- ScAl intermetallic (No. 221), Bi solute, chemical-potential range limited by precipitation of the pure elements or by vacancies forming spontaneously, without other compounds as competing phases: optB86b-vdW on r²SCAN geometries (remark: the same calculation in r2SCAN missed its lab check; this route is in doubt) equilibrium activation energy for diffusion by the Al vacancy mechanism, relative to its most stable site (Sc-rich limit) 2.57 eV, activation energy for Al-vacancy-mediated diffusion at equilibrium under Al-rich conditions, referenced to the most stable site 3.52 eV